Calculated properties

Cu4EuP3 (space group P4/mmm, No. 123) by r²SCAN -> resistivity times mean free path along worst axis 20.7 ×10⁻¹⁶ Ω m², spin polarisation of current -1 %
Cu2In3IrMg3 (space group P-62m, No. 189) by r²SCAN -> resistivity times mean free path along worst axis 20.1 ×10⁻¹⁶ Ω m²
Ce2CoRu (space group Pmmn) by r²SCAN -> resistivity times mean free path along worst axis 22.1 ×10⁻¹⁶ Ω m²
C2UW (space group Pnma, No. 62) by r²SCAN -> resistivity times mean free path along worst axis 53.6 ×10⁻¹⁶ Ω m²
Al4Cu2LaSi (space group P4/nmm, No. 129) by r²SCAN -> resistivity times mean free path along worst axis 41.6 ×10⁻¹⁶ Ω m²
ScMn2CP (space group Cmcm) by r²SCAN -> resistivity times mean free path along worst axis 174 ×10⁻¹⁶ Ω m²
In4Pt4Y (space group P6_3/mmc, No. 194) by r²SCAN -> resistivity times mean free path along worst axis 54.8 ×10⁻¹⁶ Ω m²
Rh5TiY4 (space group P4/mmm, No. 123) by r²SCAN -> resistivity times mean free path along worst axis 17.4 ×10⁻¹⁶ Ω m²